Task: estimate the r2SCAN result for the (111) facet of L12-ordered Pt3Co.
Answer: E_ads of CH3 (r2SCAN) 0.49 eV

Task: estimate the r2SCAN result for the (112) facet of monoclinic lanthanum rhodium arsenide La3Rh7As4 (C2/m, #12).
Answer: E_ads of CH3 (r2SCAN) 0.14 eV